{"formula": "β-Ga2O3", "sg": "C2/m", "case": "vanadium (V, which isn't a vacancy) on Ga's site, on the 4i site with 6 O neighbours at a mean 2.00 Å", "xc": "G0W0 from r²SCAN + r²SCAN relaxation energies", "remark": "less sure for a partly filled d or f shell; the host's gap may be too narrow; not converged with the cell's size; not checked against measurements", "transition level above valence band (+2/+1) [eV]": 1.49}
{"formula": "diamond cubic elemental silicon", "sg": "Fd-3m, no. 227", "case": "substitutional Be impurity", "xc": "HSE06", "remark": "may be too deep", "transition level above valence band (0/-1) [eV]": 0.25, "transition level below conduction band (0/-1) [eV]": 0.89, "transition level above valence band (-1/-2) [eV]": 0.54, "transition level below conduction band (-1/-2) [eV]": 0.60, "observed": "Si (Fd-3m): defect level above the valence band = 0.1915 eV (single crystal, for Be, acceptor), defect level above the valence band = 0.42 eV (for Be, acceptor)"}
{"formula": "4H-carborundum", "case": "Mg-for-Si substitution paired with a C vacancy, on the hexagonal site of Si and the quasi-cubic site of C, net spin 1 μB at charge +1 and 0 μB at charge 0", "xc": "HISS", "remark": "this method missed its lab check", "transition level above valence band (+1/0) [eV]": 0.60, "transition level below conduction band (+1/0) [eV]": 3.08}
{"formula": "monoclinic hafnium(IV) oxide", "sg": "P21/c, no. 14", "case": "interstitial Co, net spin 0 μB at charge -1 and 1 μB at charge -2", "xc": "r2SCAN", "remark": "one charge is never the lowest (negative U); one charge would lose its carrier to a band; this method missed its lab check", "transition level above valence band (-1/-2) [eV]": 5.02, "transition level below conduction band (-1/-2) [eV]": -0.44}
{"formula": "cubic diamond (carbon)", "case": "substitutional Mo impurity, net spin 0 μB at charge +2 and 1 μB at charge +1", "xc": "HISS", "remark": "this method missed its lab check", "transition level above valence band (+2/+1) [eV]": 0.25, "transition level below conduction band (+2/+1) [eV]": 5.77}
{"formula": "quartz (silicon(IV) oxide)", "sg": "P3221, no. 154", "case": "Mg-for-Si substitution, net spin 1 μB at charge -1 and 0 μB at charge -2", "xc": "HISS", "remark": "this method missed its lab check", "transition level above valence band (-1/-2) [eV]": 3.70, "transition level below conduction band (-1/-2) [eV]": 5.27}
{"formula": "zinc-blende boron monophosphide", "sg": "F-43m, no. 216", "case": "Co-for-B substitution", "xc": "DD-RSH-CAM", "remark": "less sure for a partly filled d or f shell; this method missed its lab check", "transition level above valence band (+1/0) [eV]": 0.46, "transition level below conduction band (+1/0) [eV]": 1.49, "transition level above valence band (0/-1) [eV]": 0.92, "transition level below conduction band (0/-1) [eV]": 1.04}
{"formula": "beta-Si3N4", "sg": "P63/m", "case": "Re on Si's site, net spin 0 μB at charge -1 and 1 μB at charge -2, in a metastable form at charge -2", "xc": "HISS", "remark": "one charge is never the lowest (negative U); this method missed its lab check", "transition level above valence band (-1/-2) [eV]": 5.63, "transition level below conduction band (-1/-2) [eV]": 1.00}
{"formula": "hexagonal boron nitride", "case": "interstitial Na", "xc": "DD-RSH-CAM", "remark": "a lower state may be missing; this method missed its lab check", "transition level above valence band (+1/0) [eV]": 6.08, "transition level below conduction band (+1/0) [eV]": 0.65}
{"formula": "ordered PbZr0.5Ti0.5O3", "sg": "R3m, no. 160", "case": "Mo-for-Zr substitution", "xc": "HSE06", "remark": "less sure for a partly filled d or f shell; the host's gap is unsure", "transition level above valence band (+2/+1) [eV]": 2.28, "transition level below conduction band (+2/+1) [eV]": 1.65}
{"formula": "Se vacancy (V_Se) in an unsupported 1T-PtSe2 monolayer", "xc": "dielectric-dependent range-separated hybrid r²SCAN", "remark": "such values missed their lab check", "transition level above valence band (+1/0) [eV]": 0.58, "transition level below conduction band (+1/0) [eV]": 1.89, "transition level relative to the vacuum level (+1/0) [eV]": -5.86, "transition level above valence band (0/-1) [eV]": 1.86, "transition level below conduction band (0/-1) [eV]": 0.61, "transition level relative to the vacuum level (0/-1) [eV]": -4.58}
{"formula": "selenium atom replacing sulfur in a free-standing 1T-SnS2 monolayer", "xc": "HSE06", "remark": "the defect holds the carrier little better than the perfect sheet does; one charge is never the lowest in HSE06 (negative U); such values missed their lab check", "transition level above valence band (+1/0) [eV]": -0.12, "transition level below conduction band (+1/0) [eV]": 2.64, "transition level relative to the vacuum level (+1/0) [eV]": -7.56}
{"formula": "an adatom of Cl on free-standing monolayer 2H-MoTe2", "xc": "rev-vdW-DF2", "remark": "such values missed their lab check", "transition level above valence band (+1/0) [eV]": 0.11, "transition level below conduction band (+1/0) [eV]": 1.00, "transition level relative to the vacuum level (+1/0) [eV]": -4.97, "transition level above valence band (0/-1) [eV]": 0.34, "transition level below conduction band (0/-1) [eV]": 0.77, "transition level relative to the vacuum level (0/-1) [eV]": -4.74}
{"formula": "wurtzite GaN", "sg": "P63mc", "case": "interstitial Ru, net spin 0 μB at charge +2 and 1 μB at charge +1", "xc": "r2SCAN", "remark": "one charge is never the lowest (negative U); this method missed its lab check", "transition level above valence band (+2/+1) [eV]": 2.04, "transition level below conduction band (+2/+1) [eV]": 0.33}
{"formula": "a vacancy of Hf in free-standing monolayer 1T-HfS2", "xc": "HSE06", "remark": "one charge is never the lowest in HSE06 (negative U); such values missed their lab check", "transition level above valence band (-1/-2) [eV]": 1.37, "transition level below conduction band (-1/-2) [eV]": 0.82, "transition level relative to the vacuum level (-1/-2) [eV]": -5.69}
{"formula": "HfZrO4", "sg": "Pc", "case": "interstitial H next to interstitial O, an ordered alloy, in its lowest form at each charge", "xc": "DD-r²SCAN", "remark": "not checked against measurements", "transition level above valence band (+1/-1) [eV]": 2.28, "pressure coefficient of the transition level's height above the valence band (+1/-1) [meV/GPa]": 5, "pressure coefficient of the transition level's depth below the conduction band (+1/-1) [meV/GPa]": 9}